With DFT (r2SCAN), we obtain for PSeZr (space group P4/nmm) a volumetric mass density of 5.47 g cm⁻³, an energy relative to the most stable decomposition products of 23 meV per atom, a cohesive energy of 5.18 eV per atom and an electronic DOS g(E_F) of 0.24 per eV per atom. With DFT (r2SCAN), we obtain for GaGe₂LaNi (space group I4mm) a cell volume per atom of 18.7 Å^3/atom. With r²SCAN+rVV10, we obtain for the (0001) face of KN₃Th₂ (space group P3̄m1) a workfunction of 1.58 eV. Calculations on the (1 0 3) face of Ni₂Si₂Sm (space group I4/mmm) with PET-MAD (on structures that it relaxed, not DFT) yield an activation energy for dissociative chemisorption of N₂(g) (ML potential energies and geometries) of 0.84 eV and a MLIP activation barrier E_a for dissociation of adsorbed N₂ at MLIP-optimized geometries of 1.43 eV.